Calculated properties

Ni-Zn-Ga compound NiZnGa2 (space group P-3m1, No. 164) by GGA-PBEsol → total DOS at the Fermi energy 0.502 states/eV per atom, mean magnitude of the group velocity on the Fermi surface 7.989 10⁵ m/s
Al3PAs2(11-20) surface (space group P3m1, No. 156), 4.0 Å thick layer by PET-OMAD-S (machine-learned potential) → γ_surf 0.7 J/m2
hafnium titanium nitride (HfTi5N6) (space group P2/m, No. 10), W_Ti (site 3 of 3), with 10% tungsten by GGA-PBEsol → unit-cell parameter a 5.233 Å, cell parameter along the b axis 3.023 Å, lattice constant c 7.384 Å, average bond length at the dopant site (6 nearest neighbors) 2.139 Å, volume change per atom 0.529 %
iron diarsenide(1 0 0) surface (space group Pnnm, No. 58), 5.2 Å thick layer by GGA-PBEsol → electron work function 5.0 eV
Ta2O5 (space group Cmmm), (010) surface, 6.6 Å film by PBE0@PBE → ionisation energy 7.2 eV
Li2VAlO4 (space group P2/m), Ga substituting for Al, 1 in 4 by GGA-PBE → substitution energy E_sub 3.1 eV
Na6O2BrCl (space group Fm-3m) by GGA-PBEsol → static dielectric constant κ 14
hafnium silicate(0 1 0) surface (space group Cmmm, No. 65), 13.1 Å thick layer by GGA-PBEsol → conduction band minimum below the vacuum level 5.7 eV